Calculated properties

According to rev-vdW-DF2, the reaction Ti(cyclo[CCHCHCHCH])* → Ti* + cyclo[CCHCHCHCH]* on Al-terminated γ-TiAl(110) precovered with 15.3 Al per nm² (1.37 nm² cell) (remark: this method missed its lab check on clean surfaces' barriers; the barrier may be far too high, as the path may not begin at the reactant's lowest pose; only an estimate, as no saddle converged) has a reverse activation barrier from the separately adsorbed products of 0.21 eV and an energy of the transition state less that on the clean surface, both relative to the gas of -0.62 eV.
At the RPBE//rev-vdW-DF2 level, AlH(CH3)2* → Al(CH3)2* + H* on RuAl(100), Al-terminated, 11.2 CO nm⁻² precoverage (1.07 nm² cell) (remark: the layer rearranges into a higher form than its reference, and a lower one may exist; an adsorbed state may be short-lived; the surface itself rearranges) shows a reverse activation barrier from the separately adsorbed products of 1.34 eV.
At the RPBE//rev-vdW-DF2 level, the reaction SiH3CH3* → CH3* + SiH3* on Si-terminated CoSi2(111) precovered with 5.4 CH3 per nm² (1.12 nm² cell) (remark: the surface itself rearranges; the layer rearranges into a lower form than its reference) shows a reverse activation barrier from the separately adsorbed products of 2.69 eV.
According to optB88-vdW//rev-vdW-DF2, the reaction CH3OH* → CH3* + OH* on Ir(211) precovered with 12.8 F per nm² (1.09 nm² cell) (remark: the same calculation in rev-vdW-DF2 missed its lab check on clean surfaces' barriers; the layer rearranges into a higher form than its reference, and a lower one may exist; the barrier may be far too high, as the path may not begin at the reactant's lowest pose) has a reverse activation barrier from the separately adsorbed products of 0.90 eV.